Q: What does r2SCAN meta-GGA give for SrCu$_{9}$Ge$_{4}$ (I4/mcm, no. 140)?
A: The bare intraband plasma frequency ħω_p is 3.40 eV, the lowest unscreened intraband plasma energy over electric-field directions is 3.20 eV, the lowest plasmon frequency is 15.55 eV, the Q$_{LSP}$ (−ε′/ε″) at 633 nm is 0.27, the percentage of solar radiation absorbed by an opaque slab is 37 % and the luminous transmittance T$_{lum}$ for a 10 nm thin film is 19 %.

Q: What does r2SCAN meta-GGA give for LaNi$_{2}$Ga (Pmma, no. 51)?
A: The bare intraband plasma frequency ħω_p is 3.67 eV, the lowest unscreened intraband plasma energy over electric-field directions is 3.29 eV, the lowest plasmon frequency is 12.90 eV, the Q$_{LSP}$ (−ε′/ε″) at 633 nm is 0.17, the percentage of solar radiation absorbed by an opaque slab is 38 % and the luminous transmittance T$_{lum}$ for a 10 nm thin film is 27 %.

Task: estimate the r2SCAN meta-GGA result for Rh$_{3}$B$_{2}$ (R-3c, no. 167).
Answer: bare intraband plasma frequency ħω_p 4.37 eV, lowest unscreened intraband plasma energy over electric-field directions 4.31 eV, lowest plasmon frequency 23.90 eV, Q$_{LSP}$ (−ε′/ε″) at 633 nm 0.51, percentage of solar radiation absorbed by an opaque slab 38 % and luminous transmittance T$_{lum}$ for a 10 nm thin film 40 %

Q: What does r2SCAN meta-GGA give for Ni$_{6}$Zn$_{5}$In (Immm, no. 71)?
A: The bare intraband plasma frequency ħω_p is 6.10 eV, the lowest unscreened intraband plasma energy over electric-field directions is 5.14 eV, the lowest plasmon frequency is 13.42 eV, the Q$_{LSP}$ (−ε′/ε″) at 633 nm is 0.69, the percentage of solar radiation absorbed by an opaque slab is 38 % and the luminous transmittance T$_{lum}$ for a 10 nm thin film is 39 %.

Task: estimate the r2SCAN meta-GGA result for ScTiIrCu (F-43m).
Answer: bare intraband plasma frequency ħω_p 3.61 eV, lowest plasmon frequency 14.50 eV, Q$_{LSP}$ (−ε′/ε″) at 633 nm 0.25, percentage of solar radiation absorbed by an opaque slab 45 %, luminous transmittance T$_{lum}$ for a 10 nm thin film 39 % and interband ε$_{2}$ averaged over 800–2500 nm 37

Task: estimate the r2SCAN meta-GGA result for Ba3CaPt (Pm-3m).
Answer: bare intraband plasma frequency ħω_p 2.62 eV, lowest plasmon frequency 2.63 eV, width of the transparency window above the plasmon 0.00 eV, Q$_{LSP}$ (−ε′/ε″) at 633 nm 1.0, percentage of solar radiation absorbed by an opaque slab 45 % and luminous transmittance T$_{lum}$ for a 10 nm thin film 63 %

Task: estimate the r2SCAN meta-GGA result for ScIrSn (P-62m, no. 189).
Answer: bare intraband plasma frequency ħω_p 3.29 eV, lowest unscreened intraband plasma energy over electric-field directions 2.95 eV, lowest plasmon frequency 1.37 eV, width of the transparency window above the plasmon 0.00 eV, percentage of solar radiation absorbed by an opaque slab 52 % and luminous transmittance T$_{lum}$ for a 10 nm thin film 23 %

Q: What does r2SCAN meta-GGA give for ordered Zr$_{0.5}$Ti$_{1.5}$C (P-3m1, no. 164)?
A: The bare intraband plasma frequency ħω_p is 2.51 eV, the lowest unscreened intraband plasma energy over electric-field directions is 2.23 eV, the lowest plasmon frequency is 16.63 eV, the percentage of solar radiation absorbed by an opaque slab is 52 %, the luminous transmittance T$_{lum}$ for a 10 nm thin film is 38 % and the spectral width of the hyperbolic regime is 0.00 eV.

Q: What does r2SCAN meta-GGA give for Ca$_{2}$MgAg$_{3}$ (P-3m1, no. 164)?
A: The bare intraband plasma frequency ħω_p is 4.83 eV, the lowest plasmon frequency is 7.54 eV, the Q$_{LSP}$ (−ε′/ε″) at 633 nm is 2.8, the percentage of solar radiation absorbed by an opaque slab is 18 %, the luminous transmittance T$_{lum}$ for a 10 nm thin film is 52 % and the spectral width of the hyperbolic regime is 0.00 eV.

Task: estimate the r2SCAN meta-GGA result for Ti$_{2}$PdCu (I4/mmm, no. 139).
Answer: bare intraband plasma frequency ħω_p 5.17 eV, lowest unscreened intraband plasma energy over electric-field directions 5.10 eV, lowest plasmon frequency 12.79 eV, Q$_{LSP}$ (−ε′/ε″) at 633 nm 0.41, percentage of solar radiation absorbed by an opaque slab 37 % and luminous transmittance T$_{lum}$ for a 10 nm thin film 33 %

Task: estimate the r2SCAN meta-GGA result for TiRhPtCu (F-43m, no. 216).
Answer: bare intraband plasma frequency ħω_p 3.56 eV, lowest plasmon frequency 23.55 eV, percentage of solar radiation absorbed by an opaque slab 40 %, luminous transmittance T$_{lum}$ for a 10 nm thin film 15 % and interband ε$_{2}$ averaged over 800–2500 nm 49

Q: What does r2SCAN meta-GGA give for Ag2Zn2Ga5 (P-1)?
A: The bare intraband plasma frequency ħω_p is 6.70 eV, the lowest unscreened intraband plasma energy over electric-field directions is 5.10 eV, the lowest plasmon frequency is 12.54 eV, the Q$_{LSP}$ (−ε′/ε″) at 633 nm is 0.60, the percentage of solar radiation absorbed by an opaque slab is 23 % and the luminous transmittance T$_{lum}$ for a 10 nm thin film is 11 %.

Q: What does r2SCAN meta-GGA give for AmZnSbO (P4/nmm, no. 129)?
A: The bare intraband plasma frequency ħω_p is 2.55 eV, the lowest unscreened intraband plasma energy over electric-field directions is 0.66 eV, the lowest plasmon frequency is 9.93 eV, the percentage of solar radiation absorbed by an opaque slab is 63 %, the luminous transmittance T$_{lum}$ for a 10 nm thin film is 49 % and the spectral width of the hyperbolic regime is 0.35 eV.

Q: What does r2SCAN meta-GGA give for SrPtAs$_{2}$ (Cmcm, no. 63)?
A: The bare intraband plasma frequency ħω_p is 4.47 eV, the lowest unscreened intraband plasma energy over electric-field directions is 2.69 eV, the lowest plasmon frequency is 13.34 eV, the Q$_{LSP}$ (−ε′/ε″) at 633 nm is 0.20, the percentage of solar radiation absorbed by an opaque slab is 45 % and the luminous transmittance T$_{lum}$ for a 10 nm thin film is 44 %.

Q: What does r2SCAN meta-GGA give for Zr$_{6}$In$_{5}$Ga (Immm, no. 71)?
A: The bare intraband plasma frequency ħω_p is 4.38 eV, the lowest unscreened intraband plasma energy over electric-field directions is 3.50 eV, the lowest plasmon frequency is 14.50 eV, the percentage of solar radiation absorbed by an opaque slab is 47 %, the luminous transmittance T$_{lum}$ for a 10 nm thin film is 28 % and the spectral width of the hyperbolic regime is 0.00 eV.

Q: What does r2SCAN meta-GGA give for Sr$_{2}$Au$_{6}$Si (Fm-3m, no. 225)?
A: The bare intraband plasma frequency ħω_p is 5.96 eV, the lowest plasmon frequency is 11.31 eV, the Q$_{LSP}$ (−ε′/ε″) at 633 nm is 0.05, the percentage of solar radiation absorbed by an opaque slab is 29 %, the luminous transmittance T$_{lum}$ for a 10 nm thin film is 28 % and the interband ε$_{2}$ averaged over 800–2500 nm is 28.

Task: estimate the r2SCAN meta-GGA result for Ta$_{5}$Ru$_{6}$Zn (Cmmm, no. 65).
Answer: bare intraband plasma frequency ħω_p 3.73 eV, lowest unscreened intraband plasma energy over electric-field directions 3.29 eV, lowest plasmon frequency 17.06 eV, percentage of solar radiation absorbed by an opaque slab 45 %, luminous transmittance T$_{lum}$ for a 10 nm thin film 17 % and spectral width of the hyperbolic regime 0.00 eV

Task: estimate the r2SCAN meta-GGA result for Mg$_{3}$Pt$_{3}$Al (Cmmm, no. 65).
Answer: bare intraband plasma frequency ħω_p 5.55 eV, lowest unscreened intraband plasma energy over electric-field directions 4.27 eV, lowest plasmon frequency 16.65 eV, Q$_{LSP}$ (−ε′/ε″) at 633 nm 0.95, percentage of solar radiation absorbed by an opaque slab 31 % and luminous transmittance T$_{lum}$ for a 10 nm thin film 41 %

Task: estimate the r2SCAN meta-GGA result for Y$_{2}$Ni$_{3}$Zn (P6$_{3}$/mmc, no. 194).
Answer: bare intraband plasma frequency ħω_p 3.57 eV, lowest unscreened intraband plasma energy over electric-field directions 2.96 eV, lowest plasmon frequency 13.86 eV, Q$_{LSP}$ (−ε′/ε″) at 633 nm 0.25, percentage of solar radiation absorbed by an opaque slab 37 % and luminous transmittance T$_{lum}$ for a 10 nm thin film 20 %

Task: estimate the r2SCAN meta-GGA result for Mg14GaSn (Amm2).
Answer: bare intraband plasma frequency ħω_p 5.58 eV, lowest unscreened intraband plasma energy over electric-field directions 5.15 eV, lowest plasmon frequency 11.53 eV, Q$_{LSP}$ (−ε′/ε″) at 633 nm 2.2, percentage of solar radiation absorbed by an opaque slab 12 % and luminous transmittance T$_{lum}$ for a 10 nm thin film 20 %

Q: What does r2SCAN meta-GGA give for CaPd$_{3}$Cu$_{2}$ (P6/mmm, no. 191)?
A: The bare intraband plasma frequency ħω_p is 4.50 eV, the lowest unscreened intraband plasma energy over electric-field directions is 4.27 eV, the lowest plasmon frequency is 7.88 eV, the Q$_{LSP}$ (−ε′/ε″) at 633 nm is 0.37, the percentage of solar radiation absorbed by an opaque slab is 38 % and the luminous transmittance T$_{lum}$ for a 10 nm thin film is 25 %.

Task: estimate the r2SCAN+rVV10 result for Ba$_{8}$Cu$_{3}$In$_{4}$N$_{5}$ (Immm, no. 71).
Answer: bare intraband plasma frequency ħω_p 2.25 eV, lowest unscreened intraband plasma energy over electric-field directions 0.63 eV, lowest plasmon frequency 8.82 eV, percentage of solar radiation absorbed by an opaque slab 59 %, luminous transmittance T$_{lum}$ for a 10 nm thin film 36 % and spectral width of the hyperbolic regime 0.59 eV

Q: What does r2SCAN meta-GGA give for BaAg5Ga7 (Imm2)?
A: The bare intraband plasma frequency ħω_p is 4.50 eV, the lowest unscreened intraband plasma energy over electric-field directions is 3.99 eV, the lowest plasmon frequency is 11.40 eV, the Q$_{LSP}$ (−ε′/ε″) at 633 nm is 0.58, the percentage of solar radiation absorbed by an opaque slab is 28 % and the luminous transmittance T$_{lum}$ for a 10 nm thin film is 17 %.

Task: estimate the r2SCAN+rVV10 result for Pd$_{2}$Bi$_{3}$ (R-3c, no. 167).
Answer: bare intraband plasma frequency ħω_p 4.49 eV, lowest unscreened intraband plasma energy over electric-field directions 4.39 eV, lowest plasmon frequency 13.91 eV, Q$_{LSP}$ (−ε′/ε″) at 633 nm 0.97, percentage of solar radiation absorbed by an opaque slab 26 % and luminous transmittance T$_{lum}$ for a 10 nm thin film 23 %

Task: estimate the r2SCAN meta-GGA result for Cu$_{6}$Zn$_{8}$Ga (R-3, no. 148).
Answer: bare intraband plasma frequency ħω_p 7.06 eV, lowest unscreened intraband plasma energy over electric-field directions 6.69 eV, lowest plasmon frequency 13.24 eV, Q$_{LSP}$ (−ε′/ε″) at 633 nm 0.77, percentage of solar radiation absorbed by an opaque slab 25 % and luminous transmittance T$_{lum}$ for a 10 nm thin film 28 %

Task: estimate the r2SCAN meta-GGA result for Mg$_{2}$PtBi (P4/mmm, no. 123).
Answer: bare intraband plasma frequency ħω_p 7.69 eV, lowest unscreened intraband plasma energy over electric-field directions 6.53 eV, lowest plasmon frequency 12.05 eV, Q$_{LSP}$ (−ε′/ε″) at 633 nm 1.5, percentage of solar radiation absorbed by an opaque slab 20 % and luminous transmittance T$_{lum}$ for a 10 nm thin film 31 %

Q: What does r2SCAN meta-GGA give for Sc$_{3}$Ru$_{3}$Ge$_{2}$As (P-62m, no. 189)?
A: The bare intraband plasma frequency ħω_p is 4.01 eV, the lowest unscreened intraband plasma energy over electric-field directions is 1.17 eV, the lowest plasmon frequency is 18.92 eV, the percentage of solar radiation absorbed by an opaque slab is 47 %, the luminous transmittance T$_{lum}$ for a 10 nm thin film is 24 % and the spectral width of the hyperbolic regime is 1.06 eV.

Q: What does r2SCAN meta-GGA give for BaMgAlSn$_{2}$ (I-4m2, no. 119)?
A: The bare intraband plasma frequency ħω_p is 3.85 eV, the lowest unscreened intraband plasma energy over electric-field directions is 3.03 eV, the lowest plasmon frequency is 11.56 eV, the percentage of solar radiation absorbed by an opaque slab is 48 %, the luminous transmittance T$_{lum}$ for a 10 nm thin film is 19 % and the spectral width of the hyperbolic regime is 0.00 eV.

Task: estimate the r2SCAN meta-GGA result for Cu8SnS8 (P-4m2).
Answer: bare intraband plasma frequency ħω_p 2.84 eV, lowest unscreened intraband plasma energy over electric-field directions 2.52 eV, lowest plasmon frequency 1.69 eV, width of the transparency window above the plasmon 0.00 eV, percentage of solar radiation absorbed by an opaque slab 58 % and luminous transmittance T$_{lum}$ for a 10 nm thin film 77 %

Task: estimate the r2SCAN meta-GGA result for Pu$_{5}$Si$_{3}$ (I4/mcm, no. 140).
Answer: bare intraband plasma frequency ħω_p 1.56 eV, lowest unscreened intraband plasma energy over electric-field directions 0.75 eV, lowest plasmon frequency 14.26 eV, percentage of solar radiation absorbed by an opaque slab 48 %, luminous transmittance T$_{lum}$ for a 10 nm thin film 22 % and spectral width of the hyperbolic regime 0.00 eV

Task: estimate the r2SCAN meta-GGA result for Ni2Cu3Au4 (C2/m).
Answer: bare intraband plasma frequency ħω_p 6.03 eV, lowest unscreened intraband plasma energy over electric-field directions 5.91 eV, Q$_{LSP}$ (−ε′/ε″) at 633 nm 0.58, percentage of solar radiation absorbed by an opaque slab 33 %, luminous transmittance T$_{lum}$ for a 10 nm thin film 26 % and spectral width of the hyperbolic regime 0.00 eV

Q: What does r2SCAN meta-GGA give for GdYO2 (R-3m)?
A: The bare intraband plasma frequency ħω_p is 2.42 eV, the lowest plasmon frequency is 3.77 eV, the width of the transparency window above the plasmon is 0.00 eV, the Q$_{LSP}$ (−ε′/ε″) at 633 nm is 0.28, the percentage of solar radiation absorbed by an opaque slab is 56 % and the luminous transmittance T$_{lum}$ for a 10 nm thin film is 58 %.